HSE06 ΔSCF on r²SCAN geometries gives a Zn atom (neighbours O at 1.79, 1.84 and 1.98 Å; nearest metal Zn at 2.79 Å; 2.36 Å from the defect) at an O vacancy (charge +2; the missing O was bonded to 4 Zn; nearest metals Zn at 2.4 Å, Zn at 2.5 Å, Zn at 2.7 Å, Zn at 2.8 Å and Zn at 3.2 Å) in amorphous Ga-Zn oxide (Ga:Zn = 1:2) (remark: not checked against measurements; a learned potential made the glass; without the cell's charged background, about 0.2 eV higher per unit of positive charge) a Zn 2p core-level binding energy shift relative to the Zn average in the defect-free film of 0.95 eV.
rev-vdW-DF2 predicts that an ordered monolayer of the sulfonic acid C4H10O3S (R-SO3H → RSO3* + ½ H2, R = butyl) on bare Cu(100) (3.94 molecules per nm², 1 per cell) (remark: not checked against measurements) has a grafting energy per molecule from the vapour onto the ungrafted surface (favourable when negative) of -1.60 eV, a SAM formation energy per area vs the unfunctionalized surface and gas-phase precursor (favorable when negative) of -6.3 eV/nm² and a work function of the bare surface of 4.81 eV.
r²SCAN+rVV10//rev-vdW-DF2 predicts that N(CH3)3 adsorbed on Al-terminated D023-ZrAl3(110) (remark: the same calculation in rev-vdW-DF2 missed its lab check) has an adsorption energy E_ads (negative = bound) of -1.26 eV and a formation energy taking CH₄(g), NH₃(g) and H₂(g) as reference states of 1.70 eV.
r²SCAN-D4//ωB97X-D3(BJ) gives the reactant complex (RC) for Al(CH₃)₂Cl + HN(CH₃)₂ → Al(N(CH₃)₂)(CH₃)Cl + CH₄ (protolysis, gas phase) (in the singlet electronic state) (remark: not checked against measurements) an enthalpy minus the summed enthalpies of the isolated reactants, all at 298 K of -135.4 kJ mol⁻¹.
RPBE predicts that Ru adatom at a close-packed Pt(100) step (remark: the same calculation in r2SCAN+rVV10 missed its lab check on barriers) has an activation energy for adatom hopping on the upper terrace of 1.121 eV, a hopping activation energy along the base of the step of 0.799 eV, an energy barrier for an adatom at the upper step edge to hop down to the lower terrace of 1.142 eV, a Schwoebel barrier for hopping over the step edge (descent saddle less terrace saddle) of 0.090 eV, an energy barrier for an adatom at the upper step edge to descend by exchange with a step-edge atom of 0.438 eV and an ES barrier for descent by exchange, E_saddle(step) − E_saddle(terrace) of -0.614 eV.
HISS predicts that Re substituting for Mg in MgO (total magnetic moment 2 μB for q = +1 and 1 μB for q = 0) (remark: the carrier changes its orbital on the way; from an extrapolated curve; such barriers missed their lab check, and real ones can be far lower) has a classical electron capture barrier at charge +1 from the configuration coordinate diagram of 0.29 eV.
spin-polarized r²SCAN+rVV10 on geometries relaxed without spin gives a short-circuited Ru(0001)/Hf₀.₅Zr₀.₅O₂(111)/Ru(0001) capacitor with a polar Pca2_1 film (6 cation planes thick, ordered alloy, hcp Ru strained to fit the film, abrupt single-domain model, polarization counted from cubic fluorite, with V in place of all the outermost cations and 1/2 O added for each outermost cation at its top interface, polarized toward the top interface) (remark: the same calculation in HSE06 missed its lab check; sensitive to spin; the film became distorted at an interface) an n-type SBH (polarization away from the interface) of 1.92 eV, an n-type Schottky barrier with polarisation pointing towards the interface of 3.01 eV, a hole Schottky barrier height with polarization pointing away from the interface of 2.66 eV and a p-type Schottky barrier with polarisation pointing towards the interface of 1.56 eV.
B3LYP-D4/C-PCM predicts that wet OH⁻ etch of the Si-O bond of SiF₃-OAl(OH)₃⁻ (Al-silicate cluster) (explicit solvation by 3 further H2O, 1 mol dm⁻³ etchant, by an associative mechanism) (remark: this method missed its lab check; continuum solvation is poor at so high a charge; the metal has fewer neighbors than in many solids, so may react far more easily than its film; the metal may hold too few waters; forms with a further bridge, which can be much lower, were left out) has a Gibbs energy change at 25 °C on going from the structure at the foot of the ωB97M-V barrier to the one at its top of 80.5 kJ mol⁻¹.
HISS predicts that an In dangling bond (backed by two As and two O) with added Cl near the interface of Al2O3 on In-terminated InAs(001) (1.0 Å into InAs from interface 1 (cation-terminated top (001) face of InAs, in contact with Al₂O₃)) (remark: one site in one model; the site was built around H, so may be tight; a lower structure may be missing; the passivant also bonds to other atoms; includes a wider rearrangement of the stack; not checked against measurements) has a binding energy (BE) relative to gas-phase atomic Cl (E_F − E_VBM = 0 in InAs, positive means bound) of 0.62 eV, a BE w.r.t. free Cl atom (positive = bound, midgap E_F in InAs) of 0.90 eV and a binding energy relative to an isolated Cl atom with the Fermi level at the conduction band minimum of InAs (positive = bound) of 1.17 eV.
DD-RSH-CAM predicts that Pt on In's site in InAl3P4 [P-43m] (an ordered alloy) has a q_min (lowest stable charge state) of -2 e.
BEEF-vdW on rev-vdW-DF2 geometries predicts that an ordered monolayer of the thiol C10H5F17S (R-SH → RS* + ½ H2, R = 1H,1H,2H,2H-perfluorodecyl) on bare NiAl(110) (2.47 molecules per nm², 2 per cell) (remark: this kind of calculation missed its lab check; such changes were mostly too negative) has a ΔWF upon coating of 0.15 eV.
PBEsol on r²SCAN geometries predicts that Mg migration by the vacancy mechanism in RhAl [Pm-3m] (on Al's site, paired with a vacancy of Al) (remark: the same calculation in r2SCAN missed its lab check) has a Q at fixed vacancy concentration of 2.21 eV.
LAK with a full core hole on r²SCAN geometries predicts that an O atom (of a hydroxyl; neighbours Zn at 2.01 Å (which has 4 O), Zn at 2.02 Å (4 O), Zn at 2.04 Å (4 O); H at 0.979 Å; 0.98 Å from the defect) at interstitial H (charge +1; as a hydroxyl; nearest metals Zn at 2.5 Å, Zn at 2.5 Å, In at 2.7 Å, Zn at 2.7 Å and In at 3.0 Å) in amorphous multicomponent oxide with In, Ga and Zn cations in a mole ratio of 2:1:3 (broadening = 1 eV, energy calibrated to expt. ZnO peak) (remark: such values missed their lab check; a learned potential made the glass) has an oxygen K-edge XAS onset (0.25 Mb cross-section threshold) of 534.18 eV, an absorption-weighted mean photon energy ⟨E⟩ at the O K edge from 528 to 548 eV of 539.36 eV, a 1st peak energy in O K-XANES (of 2 peaks) of 536.9 eV and an energy of the 2nd of 2 peaks in the O K-edge XANES of 538.8 eV.
DFT-LDA predicts that HfO₂:(Si,Ce) in the polar Pca2₁ phase, on 3.12% and 3.12% of cation sites respectively (relaxed lattice parameters and positions (zero stress), one Hf₃₀SiCeO₆₄ SQS, no configurational averaging) (remark: not checked against measurements) has a unit-cell dimension a of 5.195 Å, a lattice parameter b of 4.975 Å and a c of 5.001 Å.
TASK gives an Al vacancy with added H near the interface of amorphous Al2O3 on amorphous InGaZnO4 (1.8 Å into the amorphous Al2O3 from interface 1) (remark: one site in one model; a metastable level in HSE06; the glass itself may hold the carrier; the passivant doesn't stay bonded at the defect; its depth differs with its charge; the same calculation in HSE06 missed its lab check) a thermodynamic transition level ε(0/-1) relative to the valence band maximum of amorphous InGaZnO₄ of 0.32 eV.
r²SCAN ΔSCF on r²SCAN+rVV10 geometries predicts that a surface Al atom (bonded to F and 3 N; 1.7 Å below the adsorbate-free surface's top heavy atom; one of 2 alike) beside reacted InMe3 (split into C2H6In (on Al and F) and CH3 (on Al)) on (0001)-oriented AlN with three-quarters of a monolayer of fluorine atoms, referenced to the topmost aluminum layer (adsorbate coverage of 1.00 per nm²) (remark: its lab check passed, but had no case like this; the slab has an unscreened polarization field; the slab's own field lowers the top's lines by roughly 0.55 eV against the substrate's; its calibration, in a metal, may not carry over; other products may be lower) has an Al 2p3/2 binding energy (referenced to the vacuum level of the adsorbate-free surface, calibrated to one measured line) of 79.53 eV.
r2SCAN meta-GGA gives Fe substituting for Ti in rutile (TiO₂) (total magnetic moment 3 μB for q = +1 and 4 μB for q = 0) (remark: one charge is never the lowest (negative U); the spin is unsure; depends on the cell's size; such values missed their lab check) a ħΩ (charge +1, +1/0 configuration coordinate) of 33 meV, a Franck–Condon shift d_FC in charge state 0, from the geometry of charge state +1 of 0.96 eV, a Huang–Rhys factor in charge state 0, starting from the geometry of charge state +1 of 22, a ħΩ (charge 0, +1/0 configuration coordinate) of 37 meV and a PL band width W(0 K) for electron capture by the +1 state of 0.52 eV.
rev-vdW-DF2 predicts that the band of the Ru-C stretch of CH2 bonded to C and Ru (mixed with the skeletal bend at C bonded to O and Ru; skeletal bend at Ru bonded to three Al and six C; the higher in wavenumber of 2 such; one mode per cell) at the reacting site after the step Ru(dmbd)(CO)3 → Ru(dmbd)(CO)2* + CO* (dmbd = 2,3-dimethylbutadiene) on bare (111)-oriented Al (cell area 1.1 nm²) (remark: such values missed their lab check in r2SCAN+rVV10; the product may have lower forms) has a wave number (harmonic) of 363 cm^-1.
transition-state theory on r²SCAN+rVV10 predicts that the reaction Si-N + H2 → Si-H + H-N of one molecule with one Si-N bond in hydrogenated amorphous silicon carbonitride (SiCN:H) with 21% H (modelled as Si46N32C26H28) (at one 1.79 Å bond picked as typical, with the attacked Si bonded to 4 N, and the leaving N to 3 Si at angles of 115° and 124° to the bond) (remark: not checked against measurements; the glass is a bond-switching model; this glass's gap and easiest reactions may be those of defects; no tunnelling or back reaction) has a log10 of the rate constant in s⁻¹ from the pre-reaction complex at 400 °C of -1.9, a log10 of the reaction rate per bond in s⁻¹ at 400 °C, in equilibrium with the gas at 1 bar of -12.0, a log10 of the rate constant in s⁻¹ from the pre-reaction complex at 900 °C of 4.1 and a log10 of the reaction rate per bond in s⁻¹ at 900 °C, in equilibrium with the gas at 1 bar of -4.1.
r2SCAN meta-GGA gives an O atom (bonded to 2 In and 1 Zn; 2.95 Å from the defect) at an O vacancy holding two H (charge +2; as one H on metal and a hydroxyl; the missing O was bonded to 2 In and 1 Ga; nearest metals Ga at 1.8 Å, In at 2.3 Å, In at 2.4 Å, Zn at 3.4 Å and Zn at 3.7 Å) in amorphous In-Ga-Zn oxide (In:Ga:Zn = 5:1:6) (remark: such values missed their lab check; a learned potential made the glass; the sign means little, as η is near 1) an oxygen-17 quadrupolar coupling C_Q of 4.59 MHz and a η_Q of 0.97.
PBEsol on HSE06 geometries gives Zn substituting for Sn in cassiterite (SnO₂) (charge +1, spin 3/2, about Cs symmetry, nucleus: O with 2 Sn at 2.15 to 2.16 Å and 1 Zn at 2.36 Å, with the most spin, mean of 2 alike) (remark: a lower, rearranged state exists; not a gapped ground state in this method) an a_iso(¹⁷O) of -7.15 MHz, a ¹⁷O dipolar hyperfine coupling T (A∥ = a_iso + 2T) of -29.7 MHz, a ¹⁷O C_Q of -6.93 MHz and a net spin within the atom's Voronoi cell of 0.629 electrons.
rev-vdW-DF2 gives an ordered monolayer of the sulfonic acid C18H38O3S (R-SO3H → RSO3* + ½ H2, R = octadecyl) on bare (100) surface of TiN (grafting density 4.48 molecules/nm², 2 per simulation cell) (remark: not checked against measurements) a grafting energy per molecule from the vapour onto the ungrafted surface (favourable when negative) of -4.09 eV, a SAM formation energy per area vs the unfunctionalized surface and gas-phase precursor (favorable when negative) of -18.3 eV/nm² and a work function of the bare surface of 3.20 eV.
ωB97M-V//ωB97X-D3(BJ) predicts that gaseous V(SiH3)3⁻ (rearranged, anion of: tris(silyl)vanadium) has a spin multiplicity of the ground state of 4.
r²SCAN+rVV10 gives an unsupported w-AlN(10-10) film (P6_3mc, 6 cation layers) (3×2 cell, bare, 1 Y_Al per 92 Å² cell, dopants in the second cation layer) (remark: not checked against measurements) a mean CN_eff(Y) of 4.0, a mean yttrium bond length ⟨d⟩ of 2.200 Å, an average net Bader charge per Y atom of 1.96 e and a mean change of the bond vectors well away from the dopants of 0.00 Å.